r2SCAN+rVV10 predicts that Hf2PNS (R-3m) has a mass density of 8.22 g cm⁻³, a formation energy ΔE$_{cp}$ relative to the most competing phases of 94 meV per atom and an atomization energy per atom of 6.62 eV atom⁻¹.
r²SCAN gives CsITe$_3$ (P2/c, monoclinic) a mass density of 4.44 g cm⁻³, a formation energy ΔE$_{cp}$ relative to the most competing phases of 59 meV per atom and an atomization energy per atom of 2.40 eV atom⁻¹.
r²SCAN predicts that CaCoN (P4$_2$/mmc, tetragonal) has a mass density of 4.20 g cm⁻³ and an atomization energy per atom of 4.58 eV atom⁻¹.
r2SCAN+rVV10 gives Cu3P (P63cm) (no spin) a mass density of 7.58 g cm⁻³, an atomization energy per atom of 4.03 eV atom⁻¹ and a N(E$_F$) of 0.077 per eV per atom. Experimentally, Cu3P (P63cm) has a density of 7.15 g/cm³.
r²SCAN predicts that Ge$_3$W$_7$ (P4$_2$/m, tetragonal) has a mass density of 16.18 g cm⁻³, a formation energy ΔE$_{cp}$ relative to the most competing phases of 294 meV per atom, an atomization energy per atom of 6.45 eV atom⁻¹ and a N(E$_F$) of 0.49 per eV per atom.
r²SCAN gives BN$_5$Sc$_4$ (Ama2, orthorhombic) a mass density of 3.93 g cm⁻³, a formation energy ΔE$_{cp}$ relative to the most competing phases of 80 meV per atom and an atomization energy per atom of 6.56 eV atom⁻¹.
r²SCAN gives Se$_3$SnZr (Pnma, orthorhombic) a mass density of 5.23 g cm⁻³, a formation energy ΔE$_{cp}$ relative to the most competing phases of -8 meV per atom and an atomization energy per atom of 4.44 eV atom⁻¹.
r²SCAN gives Ag$_2$As$_2$O$_7$Sr (C2, monoclinic) a mass density of 5.29 g cm⁻³, a formation energy ΔE$_{cp}$ relative to the most competing phases of 38 meV per atom and an atomization energy per atom of 4.24 eV atom⁻¹.